[r2SCAN+SOC] PtIn5(1 0 0) surface (P21/m), 8.3 Å thick film (remark: doubtful: it includes the strain energy of another functional's geometry): γ_surf = 0.59 J m⁻²
[LDA] AsSeCl (C2/m), 2D form, number of layers: 1: EA = 5.02 eV
[MACE-MPA-0 (machine-learned potential)] Cs2NaYbCl6 (Fm-3m), substitutional Sr impurity at the Na site, sublattice concentration 1/4: substitution energy E_sub = -5.05 eV
[r²SCAN] ilmenite-type ZnSiO3 (R-3), substitutional Ir impurity at the Si site, sublattice concentration 1/8: unit-cell parameter a = 4.812 Å, unit-cell parameter c = 13.78 Å, mean distance between the dopant and its 6 nearest neighbours = 1.990 Å, volume change per atom = 2.724 %
[PET-OMAD-S (machine-learned potential)] Cd3SnS4 (P4/mmm), neutral vacant S site (next to 5 Cd and 1 Sn), supercell size: 32 atoms, reference: pure elements: E_form = 2.44 eV
[LDA] LaNi2BiAs(1 0 0) surface (P4/nmm), 6.6 Å thick film (remark: doubtful): density of electronic states g(E) within roughly 0.2 eV on either side of the Fermi level = 0.662 states/eV per atom
[r²SCAN] ordered Hf0.5Zr0.5N(0 1 0) surface (C2/m), 6.3 Å thick film: density of electronic states g(E) within roughly 0.2 eV on either side of the Fermi level = 0.512 states/eV per atom
[PET-OMat-S (machine-learned potential)] BaAuGa2(11-20) surface (R-3m), 6.6 Å thick film: γ_surf = 0.54 J m⁻²
[r²SCAN] KAgSe (P4/nmm), substitutional Au impurity at the Ag site, sublattice concentration 1/8: unit-cell parameter a = 4.563 Å, unit-cell parameter c = 7.723 Å, mean distance between the dopant and its 4 nearest neighbours = 2.715 Å, volume change per atom = 2.871 %
[LDA] CoPt2(0 0 1) surface (Cmcm), 7.6 Å thick film: calculated band gap = 0.00 eV
[rMS-RPBEl] Ni2GeO4 (Fd-3m), substitutional Ta impurity at the Ge site, sublattice concentration 1/4: total magnetic moment per cell = 15.04 μB, max. atomic spin moment m_s = 1.600 μB
[PBEsol] CaYAgIn (F-43m), neutral Y antisite on the Ca site, calculated in a cell of 32 atoms: density of electronic states g(E) within roughly 0.4 eV on either side of the Fermi level = 0.569 states/eV per atom
[N12] CdZnS2 (Pmc21), (110) surface, 3.4 Å film: calculated band gap = 2.57 eV
[r²SCAN] YIn3N4 (Pm-3m), neutral In antisite on the Y site, supercell size: 32 atoms, reference: pure elements: E_form = 3.71 eV
[v2-sregTM] LaCuIn2, (001)-cut slab, film thickness ~11 Å, plane indexed on the ordered lattice, Ga replacing the outermost In atoms: workfunction = 3.96 eV
[PBEsol] Cu2HfSSe2(0 0 1) surface (C2/m), 13.3 Å thick film: ionization energy = 4.43 eV